Simulation summary

c-Si, substitutional C impurity paired with a substitutional C impurity, total spin moment of 0 μB in the 0 charge state and 1 μB in the -1 charge state by r2SCAN (remark: the spin is unsure; may be a broken-symmetry spin state; the pair isn't bound at some charges; from an extrapolated curve; such barriers missed their lab check, and real ones can be far lower) => classical capture barrier from the configuration-coordinate curves (hole capture at charge -1) 0.44 eV
intragranular diffusion of Ar in bulk Ru by PBEsol (remark: the same calculation in r2SCAN missed its lab check) => migration barrier of the pair of substitutional Ar and a vacancy on Ru sites 3.18 eV
the gas-phase protolysis Ta(CH3O)4(NH2) + NH3 → Ta(CH3O)3(NH2)2 + CH3OH by PW6B95-D3(BJ)//ωB97X-D3(BJ) (remark: the same calculation in ωB97M-V missed its lab check on transition metals' reaction enthalpies) => reaction enthalpy at 298 K 51.0 kJ/mol
CoSi2 (Fm-3m), Zn randomly substituted for Co, Co-site fraction 17%, overall site fraction 5.8/100 by LDA on PBEsol geometries => density of states at the Fermi level 0.22 states/(eV atom)
BN (F-43m), C on B's site next to interstitial H, charge +1, spin 1/2, about C3v symmetry, nucleus: C with 1 H at 1.27 Å and 3 N at 1.44 Å, part of the defect and with the most spin by r2SCAN on HSE06 geometries (remark: in a test radical the isotropic part was over 25% off the all-electron value) => isotropic ¹³C hyperfine coupling a 179 MHz, axial ¹³C hyperfine coupling b (A∥ = a + 2b) 75.3 MHz
wurtzite-phase ZnO(0001) ALD starting surface with 5.6 bridging hydroxyls (OH) per nm², reaction OH* + N2H4 → NHNH2* + H2O (surface group's replacement), 1.08 nm² simulation cell by r2SCAN+rVV10 (remark: not checked against measurements; a more strongly bound state lies off this path; the polar slab has an unscreened field) => adsorption energy before reaction (negative if bound) -1.49 eV
polar o-phase (Pca21) Hf0.5Zr0.5O2(001) with RuAl(110) top and bottom contacts shorted together, 8 cation planes thick, ordered alloy, CsCl-type RuAl strained to fit the film, abrupt single-domain model, polarization counted from cubic fluorite, with 1/2 O removed and 1/2 F added for each outermost cation at its top interface by LDA on r2SCAN+rVV10 geometries (remark: not checked against measurements; such voltages were far off in lab checks, mostly with the wrong sign) => built-in voltage (top electron barrier minus bottom, at zero displacement field) 0.17 V
Ti at the Σ19 (331)[1-10] symmetric-tilt GB of fcc Cu, solute in place of Cu, solute density per area 0.9 nm⁻² by r2SCAN => shortest Ti-Cu distance 2.56 Å, Bader charge of the Ti solute 1.41 e, expansion normal to the boundary, relative to the clean one 0.02 Å